First-principles data

* Si(100)-(2×1) with Cl-saturated dimers (1 Cl on each dimer Si), recoil ejection of Cl from the surface, single trajectory, topmost Cl bonded to 1 surface Si atom and given 5.107 eV of kinetic energy along the outward normal, 1.18 nm² supercell, T = 0 K: r2SCAN molecular dynamics Cl rise (t = 10.14 fs) 0.51 angstrom, Cl rise (t = 22.52 fs) 1.04 angstrom, Cl rise (t = 38.04 fs) 1.57 angstrom, Cl rise (t = 58.66 fs) 2.08 angstrom, Cl rise (t = 82.51 fs) 2.53 angstrom
* initially bare W(110), then modified (added Cl: 10.6 per nm²), recoil ejection of Cl from the surface, kick along the outward normal to the Cl atom, which has 1 Cl-W bond to the surface and is outermost, 0.85 nm² cell at 0 K, one trajectory after a recoil of 3.765 eV: r2SCAN molecular dynamics (remark: the fragment may still share charge with the slab where its flight was stopped) Cl rise (t = 13.37 fs) 0.58 angstrom, Cl rise (t = 25.01 fs) 1.03 angstrom, Cl rise (t = 41.28 fs) 1.56 angstrom, Cl rise (t = 57.19 fs) 2.00 angstrom, Cl rise (t = 79.39 fs) 2.53 angstrom, Cl rise (t = 104.7 fs) 3.07 angstrom